First-principles data

- PbTiAlSnO6 (Pm, No. 6): PBEsol average bond length from Ti to its 5 closest atoms 1.901 Å, average bond length from Al to its 5 closest atoms 1.888 Å